Simulation summary

formula	space group	system	theory	lowest Γ-point phonon frequency excluding acoustic modes (imaginary reported as negative) [cm⁻¹]
SnSiC	P-3m1	on the lattice of GeSiC	PBEsol	-39.85
BaCuAgSnGe	Imm2	-	PBEsol	18.06
Ba2IrCu	R3m	-	PET-OMAD-S (machine-learned potential)	52.89
V4MoAl	P4/mmm	at 4 GPa	MACE-MPA-0 (machine-learned potential)	92.20
CdZn2As2 (cadmium zinc arsenide)	R-3m	-	LDA	-58.98
NiCo2Al3	P4/mmm	-	PBEsol	161.6
ZnHfN2 (zinc hafnium nitride)	I41/amd	-	AM05	-88.75
Rb2KAu3Bi2	R-3m	at 2 GPa	MACE-MPA-0 (machine-learned potential)	19.91